First-principles data

Q: What does r2SCAN meta-GGA give for orthorhombic Sc2Mg3Al2 [Cmmm]?
A: The L* is 86, the a* (CIELAB colour) is 0.00, the CIELAB yellow-blue coordinate b* is 2 and the C* (CIELAB color) is 2.

Task: estimate the r2SCAN meta-GGA result for tin-119 Mössbauer spectra of tetragonal ZrAgSn2 [P4/nmm].
Answer: ⟨δ⟩ relative to CaSnO3 or SnO2 1.93 mm/s

Task: estimate the r2SCAN+rVV10 result for monoclinic Na4ThSe4 [C2/m].
Answer: EFG Vzz (Th) 13.9 ×10²¹ V/m², η of the EFG at Th 0.95, magnitude of the Th quadrupole coupling constant 1048 MHz and max. NQR freq. (Th) 280 MHz

Task: estimate the r2SCAN meta-GGA result for tetragonal Ba2Zn3Ga4Sn [P-4m2].
Answer: C11 82.4 GPa, C12 30.6 GPa, C13 39.2 GPa, C33 84.4 GPa and C66 31.8 GPa